Simulation summary

| crystal | system | method | remark | principal ¹⁷O hyperfine value (smallest in size) [MHz] | principal ¹⁷O hyperfine value (middle in size) [MHz] | principal ¹⁷O hyperfine value (largest in size) [MHz] | core-polarization part of the isotropic ¹⁷O hyperfine coupling [MHz] |
|---|---|---|---|---|---|---|---|
| m-HfO2 | C–Sn complex (C(O)–Sn(Hf)), charge +1, spin 1/2, on the O site with 3 Hf at a mean 2.08 Å, about C1 symmetry, nucleus: O with 4 Hf at 2.11 to 2.25 Å, 2.7 Å from the atom with the most spin | HSE06 | this charge is never the stable one | -6.67 | -6.75 | -15.5 | 2.04 |